Calculations on BaFeO5Sr3 (Cmcm) with r2SCAN+U yield a ΔEf of -2.7 eV atom⁻¹.
With r2SCAN, we obtain for GaGe5Mn6Y (P-6m2) a ΔEf of -0.3 eV atom⁻¹.